First-principles data

With rev-vdW-DF2, we obtain for HCOOH adsorbed on Ir(211) a shortest bond from adsorbate O to surface Ir of 2.12 Å, a longest O-C bond length within the adsorbate of 1.30 Å, a C-H bond length within the adsorbate of 1.10 Å and a O-H bond length within the adsorbate of 1.02 Å.